Computed values

AlTi3N4 [P3m1]
functional: WC
remark: doubtful: it includes the strain energy of another functional's geometry
formation energy from the elements: -1.62 eV atom⁻¹